DFT results

We ran r2SCAN+rVV10 on AsTe$_3$ in Cmmm and found that its CIELAB lightness L* is 98, its color coordinate a* is 0.00, its b* is 1 and its C* (CIELAB color) is 1.
When Cu$_2$InAlTe$_4$ in I-4 is calculated with r2SCAN+rVV10, the Te 5s orbital occupancy per atom is 1.7, the normalized first moment of the occupied Te 5s projected density of states about the VBM is -11.75 eV, the Te 5p orbital occupancy per atom is 4.5 and the normalized first moment of the occupied Te 5p projected density of states about the VBM is -3.29 eV.
When LiCrHfS$_4$ in Imma is calculated with r2SCAN meta-GGA, the closest Li–S contact distance is 2.38 angstrom, the closest Cr–S contact distance is 2.44 angstrom and the closest Hf–S contact distance is 2.54 angstrom.
We ran r2SCAN meta-GGA on Ni6SnTe2 in I4mm (remark: metallic, and in good metals electrons carry most of the heat) and found that its ratio of bulk to shear moduli (K/G) is 2.36, its longitudinal wave velocity is 4.61 km/s, its v$_t$ is 2.40 km/s, its average speed of sound is 2.68 km/s, its Debye temperature θ$_D$ is 323 K and its amorphous limit of the lattice thermal conductivity is 0.86 W m⁻¹ K⁻¹.